MoCu2 [I4/mmm] by MACE-MPA-0 (machine-learned potential) -> G$_{VRH}$ 42.85 GPa, Hill Young's modulus E$_{H}$ 118.5 GPa, C11 250.8 GPa, C12 129.9 GPa, C13 148.5 GPa, C33 183.2 GPa